Within scalar-relativistic r2SCAN, a two-atom system of uncharged He and Re in free space (positive sign corresponds to δ+ on Re, lowest electronic state obtained) is found to have a net electric dipole at a pair distance of 0.1 Å of 0.12 D, a net electric dipole at a pair distance of 0.125 Å of 0.12 D, a net electric dipole at a pair distance of 0.15 Å of 0.14 D, a net electric dipole at a pair distance of 0.2 Å of -0.05 D, a net electric dipole at a pair distance of 0.25 Å of -0.01 D and a net electric dipole at a pair distance of 0.3 Å of 0.05 D.

gaseous Cu(CNMe) (name: (methyl isocyanide)copper) was studied in ωB97M-V without VV10//ωB97X-D3(BJ), where its dipole moment equals 7.81 D.

Within PBE0-D3(BJ), gaseous Ta(NtBu)(OEt)3 is found to have a dipole moment of 1.31 D, a HOMO energy, E<sub>HOMO</sub> of -6.86 eV, a calculated HOMO–LUMO gap of 6.58 eV, a zero-point energy (ZPE) of 886.2 kJ mol⁻¹, a standard molar entropy S°_m(298 K) of 643 J/(mol K) and a harmonic ν̃ of the most intense IR band of 1156 cm-1.

Within scalar-relativistic r2SCAN, a two-atom system of uncharged Na and P in free space (positive sign corresponds to δ+ on P, lowest electronic state obtained) is found to have a net electric dipole at a pair distance of 0.1 Å of 2.95 D, a net electric dipole at a pair distance of 0.125 Å of 2.35 D, a net electric dipole at a pair distance of 0.15 Å of 1.91 D, a net electric dipole at a pair distance of 0.2 Å of 3.25 D, a net electric dipole at a pair distance of 0.25 Å of 3.35 D and a net electric dipole at a pair distance of 0.3 Å of 3.29 D.

Within ωB97X-D3(BJ), gaseous WO(CH3O)(OH)Cl2 is found to have a dipole moment of 3.28 D.

Within ωB97X-D3(BJ), gaseous RuH(C2H5)Cp(OH)(CO) (remark: a species has a lower, rearranged form) is found to have a dipole moment of 3.86 D.

Within scalar-relativistic r2SCAN, a two-atom system of uncharged Mn and Cs in free space (positive sign corresponds to δ+ on Cs, lowest electronic state obtained) is found to have a net electric dipole at a pair distance of 0.3 Å of 0.99 D, a net electric dipole at a pair distance of 0.35 Å of 0.47 D, a net electric dipole at a pair distance of 0.4 Å of 1.22 D, a net electric dipole at a pair distance of 0.45 Å of -0.11 D, a net electric dipole at a pair distance of 0.5 Å of -0.47 D and a net electric dipole at a pair distance of 0.6 Å of -0.65 D.

Within ωB97X-D3(BJ), gaseous Ta(CH3N(CH3)NH)F4 is found to have a dipole moment of 6.47 D.

gaseous Ta(iPr)Cl4 (name: tetrachloro(isopropyl)tantalum) was studied in ωB97M-V without VV10//ωB97X-D3(BJ), where its dipole moment equals 2.24 D.

gaseous SnH(NH2)2 (name: diamidohydridotin) was studied in ωB97M-V without VV10//ωB97X-D3(BJ), where its dipole moment equals 1.95 D.

Within PBE0-D3(BJ), gaseous GaCl(OiPr)2 is found to have a dipole moment of 2.13 D, a HOMO energy, E<sub>HOMO</sub> of -8.00 eV, a calculated HOMO–LUMO gap of 7.00 eV, a zero-point energy (ZPE) of 519.5 kJ mol⁻¹, a standard molar entropy S°_m(298 K) of 498 J/(mol K) and a harmonic ν̃ of the most intense IR band of 1150 cm-1.

Within scalar-relativistic r2SCAN, a two-atom system of uncharged Ge and In in free space (positive sign corresponds to δ+ on In, lowest electronic state obtained) is found to have a net electric dipole at a pair distance of 0.3 Å of -1.19 D, a net electric dipole at a pair distance of 0.35 Å of -1.30 D, a net electric dipole at a pair distance of 0.4 Å of -2.05 D, a net electric dipole at a pair distance of 0.5 Å of -2.09 D, a net electric dipole at a pair distance of 0.6 Å of -2.92 D and a net electric dipole at a pair distance of 0.7 Å of -4.69 D.

an isolated pair of neutral He and Hf atoms (lowest electronic state found, positive if the Hf end is positive) was studied in scalar-relativistic r2SCAN, where its net electric dipole at a pair distance of 0.1 Å equals -0.28 D, its net electric dipole at a pair distance of 0.125 Å equals -0.27 D, its net electric dipole at a pair distance of 0.15 Å equals -0.27 D, its net electric dipole at a pair distance of 0.2 Å equals -0.26 D, its net electric dipole at a pair distance of 0.25 Å equals 0.31 D and its net electric dipole at a pair distance of 0.3 Å equals 0.39 D.

Within ωB97M-V without VV10//ωB97X-D3(BJ), gaseous SiF(NCO) (name: fluoro(isocyanato)silicon) is found to have a dipole moment of 1.11 D.

Within scalar-relativistic r2SCAN, a two-atom system of uncharged F and Ne in free space (positive sign corresponds to δ+ on Ne, lowest electronic state obtained) is found to have a net electric dipole at a pair distance of 0.3 Å of -0.80 D, a net electric dipole at a pair distance of 0.35 Å of -0.90 D, a net electric dipole at a pair distance of 0.4 Å of -0.35 D, a net electric dipole at a pair distance of 0.45 Å of -0.53 D, a net electric dipole at a pair distance of 0.5 Å of -0.83 D and a net electric dipole at a pair distance of 0.6 Å of -1.58 D.

a two-atom system of uncharged He and Cs in free space (positive sign corresponds to δ+ on Cs, lowest electronic state obtained) was studied in scalar-relativistic r2SCAN, where its net electric dipole at a pair distance of 0.35 Å equals 1.76 D, its net electric dipole at a pair distance of 0.4 Å equals 2.23 D, its net electric dipole at a pair distance of 0.45 Å equals 2.45 D, its net electric dipole at a pair distance of 0.5 Å equals 1.47 D, its net electric dipole at a pair distance of 0.6 Å equals -0.90 D and its net electric dipole at a pair distance of 0.7 Å equals 0.28 D.

a two-atom system of uncharged Kr and Ru in free space (positive sign corresponds to δ+ on Ru, lowest electronic state obtained) was studied in scalar-relativistic r2SCAN, where its net electric dipole at a pair distance of 1.4 Å equals 0.39 D, its net electric dipole at a pair distance of 1.5 Å equals 0.31 D, its net electric dipole at a pair distance of 1.6 Å equals 0.61 D, its net electric dipole at a pair distance of 1.8 Å equals 0.24 D, its net electric dipole at a pair distance of 2 Å equals -0.10 D and its net electric dipole at a pair distance of 2.2 Å equals -0.37 D.

gaseous Pd(allyl)(OH) (name: (allyl)(hydroxo)palladium) was studied in ωB97M-V without VV10//ωB97X-D3(BJ), where its dipole moment equals 4.33 D.

Within scalar-relativistic r2SCAN, a two-atom system of uncharged Ge and Tl in free space (positive sign corresponds to δ+ on Tl, lowest electronic state obtained) is found to have a net electric dipole at a pair distance of 0.8 Å of -2.56 D, a net electric dipole at a pair distance of 0.9 Å of -1.20 D, a net electric dipole at a pair distance of 1 Å of -0.37 D, a net electric dipole at a pair distance of 1.1 Å of -0.30 D, a net electric dipole at a pair distance of 1.2 Å of 0.16 D and a net electric dipole at a pair distance of 1.3 Å of 0.47 D.

gaseous Li(allyl) was studied in PBE0-D3(BJ), where its dipole moment equals 3.71 D, its HOMO energy, E<sub>HOMO</sub> equals -4.83 eV, its calculated HOMO–LUMO gap equals 3.92 eV, its zero-point energy (ZPE) equals 181.0 kJ mol⁻¹, its standard molar entropy S°_m(298 K) equals 276 J/(mol K) and its harmonic ν̃ of the most intense IR band equals 1574 cm-1.

Within PBE0-D3(BJ), gaseous Co(CO)2(NO)(OH2) is found to have a dipole moment of 4.26 D, a HOMO energy, E<sub>HOMO</sub> of -6.04 eV, a calculated HOMO–LUMO gap of 4.07 eV, a zero-point energy (ZPE) of 126.5 kJ mol⁻¹, a standard molar entropy S°_m(298 K) of 426 J/(mol K) and a harmonic ν̃ of the most intense IR band of 2098 cm-1.

gaseous MnF4 (name: manganese tetrafluoride) was studied in ωB97M-V without VV10//ωB97X-D3(BJ), where its dipole moment equals 0.84 D.

gaseous Cu((CH3)3CNH) was studied in ωB97X-D3(BJ), where its dipole moment equals 3.08 D.

a two-atom system of uncharged H and Y in free space (positive sign corresponds to δ+ on Y, lowest electronic state obtained) was studied in scalar-relativistic r2SCAN, where its net electric dipole at a pair distance of 0.25 Å equals -0.16 D, its net electric dipole at a pair distance of 0.3 Å equals -0.11 D, its net electric dipole at a pair distance of 0.35 Å equals 0.29 D, its net electric dipole at a pair distance of 0.4 Å equals 0.43 D, its net electric dipole at a pair distance of 0.45 Å equals 0.51 D and its net electric dipole at a pair distance of 0.5 Å equals 0.55 D.